First-principles data

r²SCAN run on GaN, phosphorus–vacancy complex (P_N–V_N), charge -1, Cs symmetry, local vibrational mode: the 3rd highest of 3, in a phonon gap finished: share of the mode's kinetic energy (on the defect's P) = 0.74, share of the mode's kinetic energy (on a Ga 2.24 Å from the defect's P, the higher in share of 2 such) = 0.11, share of the mode's kinetic energy (on a Ga 2.29 Å from the defect's P) = 0.08, share of the mode's kinetic energy (on a Ga 2.24 Å from the defect's P, the lower in share of 2 such) = 0.03, angle of the motion from the c axis (for the defect's P) = 34 degrees